First-principles data

At the HSE06-D3(BJ)//r2SCAN+rVV10 level, the reaction [C2H4S2]H* + Ru(EtCp)2 → [C2H4S2]Ru(EtCp)* + EtCpH (Ru(EtCp)2 = bis(ethylcyclopentadienyl)ruthenium) at a full inhibitor layer of 1,2-ethanedithiol (bound by ethanedithiol + NH2* → C2H5S2* + NH3; 3.4 per nm²), less one molecule per cell, on amorphous Si3N4, surface groups: 4.3 NH2/nm² + 4.3 NH/nm² (1.16 nm² cell) (remark: not checked against measurements; a lower path may exist; its edge-sharing tetrahedra may be unusually reactive; one patch of a glass that a learned potential made; the reference layer relaxed to a lower form; the slab has a lower form) shows a transition-state energy (relative to the separated reactants) of 0.94 eV and an activation barrier (from the adsorbed state) of 1.88 eV.
According to transition-state theory on optB88-vdW//r2SCAN+rVV10, RuO4 adsorbed on a full inhibitor layer of 1-octanethiol (bound by OctSH → C8H17S* + ½ H2; 6.1 per nm²), less one molecule per cell, on Cu (111), bare (1.48 nm² cell, gas at 10 Pa) (remark: not checked against measurements; with estimated vibrations) has a log10 of the equilibrium fractional coverage by the intact molecule, ignoring reactions (250 °C) of 0.0.
According to optB88-vdW//r2SCAN+rVV10, the reaction O-H* + HfCp(NMe2)3 → O-Hf(C5H5)(NMe2)2* + HNMe2 (HfCp(NMe2)3 = (cyclopentadienyl)tris(dimethylamido)hafnium) at a full inhibitor layer of 1-hexyne (bound by BuCCH + OH* → C6H9* + H2O; 5.0 per nm²), less one molecule per cell, on amorphous HfO2 with 6.7 OH per nm² (1.19 nm² cell) (remark: not checked against measurements; from a constrained structure, not a true saddle; one patch of a glass that a learned potential made) has a transition-state energy (relative to the separated reactants) of 2.58 eV, an activation barrier (from the adsorbed state) of 3.73 eV and a shift of the transition-state energy by the inhibitor (inhibited less uninhibited surface, each at its best site) of 4.32 eV.
According to transition-state theory on HSE06-D3(BJ)//r2SCAN+rVV10, H2 adsorbed on CpCo(CO)2-exposed amorphous SiO2 (4.1 OH·nm⁻²) carrying O-Co(CO)2* from reaction with O-H*, with CpH released (1.45 nm² cell) (remark: not checked against measurements; one patch of a glass that a learned potential made; the precursor's own reaction is doubtful; the slab has a lower form) has a log10 of the rate constant of molecular desorption in s⁻¹ (150 °C) of 12.3, a log10 of the rate constant of molecular desorption in s⁻¹ (250 °C) of 12.2, a log10 of the rate constant of molecular desorption in s⁻¹ (350 °C) of 12.1 and a log10 of the rate constant of molecular desorption in s⁻¹ (450 °C) of 12.1.
According to r2SCAN+rVV10, an inhibitor layer of butanethiol (bound by BuSH → C4H9S* + ½ H2) on Ta (110), bare (1.23 nm² cell, 0.8 molecules per nm²) has a fraction of the surface covered by the molecules' van der Waals spheres of 0.24, a diameter of the widest opening of 8.1 Å and a mean height of the molecules' top atoms above the surface of 5.2 Å.
According to r2SCAN+rVV10, the reaction LaCp3 → C15H14La* + H* (by C-H scission, on the surface's metal atoms; LaCp3 = tris(cyclopentadienyl)lanthanum) at a full inhibitor layer of aniline (bound by aniline → C6H6N* + ½ H2; 4.5 per nm²), less one molecule per cell, on TiN(100) (clean surface) (1.78 nm² cell) (remark: not checked against measurements) has a transition-state energy (relative to the separated reactants) of 0.07 eV, an activation barrier (from the adsorbed state) of 1.03 eV and a shift of the transition-state energy by the inhibitor (inhibited less uninhibited surface, each at its best site) of 0.20 eV.
According to HSE06-D3(BJ)//r2SCAN+rVV10, the reaction O-H* + RuO4 → O-RuO3(OH)* on Si0.5Ge0.5(100) with OH on each dimer's Si and H on its Ge, on alternate sides of the row (1.22 nm² cell) (remark: r2SCAN+rVV10 missed its lab check on barriers; a lower path may exist; one random arrangement of the alloy) has a transition-state energy (relative to the separated reactants) of -0.35 eV.
At the r2SCAN+rVV10 level, the reaction Hf(NMe2)4 → HfC6H18N3* + C2H6N* (Hf(NMe2)4 = tetrakis(dimethylamido)hafnium) at a full inhibitor layer of aniline (bound by aniline → C6H6N* + ½ H2; 3.9 per nm²) on (2×1) oxygen-covered Mo(110) surface (½ ML in threefold sites) (1.82 nm² cell) (remark: not checked against measurements; from a constrained structure, not a true saddle; the inhibitors move aside, over an unknown barrier) shows a transition-state energy (relative to the separated reactants) of 3.34 eV and an activation barrier (from the adsorbed state) of 4.15 eV.
According to transition-state theory on r2SCAN+rVV10, the reaction [C6H5N]H* + Hf(NMe2)4 → [C6H5N]Hf(NMe2)3* + HNMe2 (Hf(NMe2)4 = tetrakis(dimethylamido)hafnium) at a full inhibitor layer of aniline (bound by aniline → C6H6N* + ½ H2; 2.7 per nm²) on W (110), bare (1.48 nm² cell, gas at 10 Pa) (remark: not checked against measurements; with estimated vibrations) has a Arrhenius activation energy of the reaction from the adsorbed state (250 °C) of 0.76 eV, a log10 of the prefactor of the reaction from the adsorbed state in s⁻¹ (250 °C) of 8.5, a log10 of the rate constant of the reaction from the adsorbed state in s⁻¹ (250 °C) of 1.2, a log10 of the reverse rate constant in s⁻¹ (250 °C) of 3.6 and a log10 of the reaction probability per collision (250 °C) of -9.6.
According to HSE06-D3(BJ)//r2SCAN+rVV10, the reaction MoH2(C5H5)* + H2 → MoH3* + CpH on Si(100)-(2×1), with one H on each dimer atom, carrying the product of Si-H* + MoCp2H2 → Si-MoH2(C5H5)* + CpH (1.18 nm² cell) (remark: not checked against measurements; the precursor's own reaction is doubtful) has a reaction energy (from the separated reactants to the adsorbed products) of 0.10 eV, a reaction energy (from the separated reactants to the separated products) of 3.16 eV and a desorption energy of the gaseous product of 3.06 eV.
According to transition-state theory on rev-vdW-DF2//r2SCAN+rVV10, the reaction [C4H9S]* + HfCl4 → Cl* + [C4H9S]HfCl3 at a full inhibitor layer of butanethiol (bound by BuSH + OH* → C4H9S* + H2O; 5.8 per nm²), less one molecule per cell, on hydroxylated hexagonal La2O3(0001), with 10.0 OH per nm² (1.20 nm² cell, gas at 10 Pa) (remark: not checked against measurements; from a constrained structure, not a true saddle; other bonds change too; the slab has a lower form; the surface has many forms, and lower ones may exist; the true top may be higher; with estimated vibrations) has a log10 of the net rate per site in s⁻¹, ignoring competing reactions (150 °C) of -9.0, a log10 of the net rate per site in s⁻¹, ignoring competing reactions (250 °C) of -7.8 and a log10 of the net rate per site in s⁻¹, ignoring competing reactions (350 °C) of -6.9.
At the rev-vdW-DF2//r2SCAN+rVV10 level, the reaction C10H23OSi* + H2 → C10H24OSi + H* at a full inhibitor layer of (dimethylamino)dimethyl(octyl)silane (bound by SiMe2(nOct)(NMe2) + H* → SiC10H23* + C2H7N; 2.7 per nm²) on OH-terminated amorphous Al2O3 (7.2 OH nm⁻²) (1.11 nm² cell) (remark: r2SCAN+rVV10 missed its lab check on layers' densities and losses; crowded by its periodic images; includes a surface proton's move; one patch of a glass that a learned potential made; the slab has a lower form) shows an activation barrier (from the adsorbed state) of 1.77 eV.
At the r2SCAN+rVV10 level, the reaction Ru(EtCp)2 → C14H17Ru* + H* (by C-H scission; Ru(EtCp)2 = bis(ethylcyclopentadienyl)ruthenium) at a full inhibitor layer of benzenethiol (bound by PhSH → C6H5S* + ½ H2; 1.9 per nm²), less one molecule per cell, on Ru (0001), bare (1.57 nm² cell) (remark: an unconfirmed saddle; the inhibitors move aside, over an unknown barrier) shows a Bader charge of the reacting Ru atom at the transition state of 0.09 e, a Bader charge of the reacting C atom at the transition state of -0.26 e and a Bader charge of the reacting H atom at the transition state of -0.01 e.
At the rev-vdW-DF2//r2SCAN+rVV10 level, the reaction Ru(dmpd)* + H2 → RuH(dmpd)* + H* (with that H on an atom that held the fragment) on a-Ta2O5:OH (4.7 per nm²) with O-Ru(dmpd)* from the O-H* + Ru(dmpd)2 → O-Ru(dmpd)* + Hdmpd step (1.27 nm² cell) (remark: not checked against measurements; a lower path may exist; an unconfirmed saddle; one patch of a glass that a learned potential made; the precursor's own reaction is doubtful; the slab has a lower form) shows a transition-state energy (relative to the separated reactants) of 0.74 eV.
At the rev-vdW-DF2//r2SCAN+rVV10 level, the reaction O-H* + Hf(NEtMe)4 → O-Hf(NEtMe)3* + HNEtMe (Hf(NEtMe)4 = tetrakis(ethylmethylamido)hafnium) on hydroxylated w-ZnO(0001) with 5.6 bridging OH nm⁻² (1.08 nm² cell) (remark: r2SCAN+rVV10 missed its lab check on barriers; crowded by its periodic images; other bonds change too; the polar slab has an unscreened field) shows a transition-state energy (relative to the separated reactants) of -2.19 eV.
According to r2SCAN+rVV10, the reaction MoO2Cl2 → MoO2Cl* + Cl* at a full inhibitor layer of butylphosphonic acid (bound by BuPO3H2 → PC4H10O3* + H*; 2.8 per nm²), less one molecule per cell, on OH-covered wurtzite CoO(0001) (5.7 bridging OH/nm²) as a model for the native oxide on Co (1.40 nm² cell) (remark: the inhibitors move aside, over an unknown barrier) has a reacting Mo-O distance at the transition state of 2.72 Å, a reacting Cl-Co distance at the transition state of 2.20 Å and a reacting Mo-Cl distance at the transition state of 3.35 Å.